Calculated properties

Crystal  Symmetry  Functional  Result
MoNbBa2O6  Fm-3m, no. 225  DFT-HSE06  maximum absolute site-projected moment within Mo spheres 1.59 μ_B
Ni2RhSe4  P-1  DFT-r2SCAN  σ_abs/V for a small spherical nanoparticle in water at λ = 400–700 nm 18 μm²/μm³; σ_abs/V for a small spherical nanoparticle in water at λ = 700–1350 nm 5.6 μm²/μm³
Rh2MnIn  P4/mmm  DFT-r2SCAN  ⟨V_Bader⟩(Rh) 17.9 Å3; ⟨V_Bader⟩(Mn) 10.8 Å3; ⟨V_Bader⟩(In) 14.6 Å3
FeCo6Zn  P-6m2  DFT-r2SCAN  width of the hyperbolic frequency range 0.00 eV; average imaginary part of the interband relative permittivity (800–2500 nm) 46
SnY  Cmcm, no. 63  DFT-r2SCAN  volume per atom 27.6 Å³ per atom
GaIn4Zn  I422, no. 97  DFT-r2SCAN  product of resistivity and electron mean free path along the least favourable axis 9.26 ×10⁻¹⁶ Ω m²
NpCu2Li2S4  C2/m, no. 12  DFT-r2SCAN  calculated electronic band gap 0.77 eV
AuIrBa2C  P4/mmm, no. 123  DFT-r2SCAN  mean Bader effective charge QB of Ba 1.33 e; mean Bader effective charge QB of Ir -0.54 e; mean Bader effective charge QB of Au -0.97 e; mean Bader effective charge QB of C -1.16 e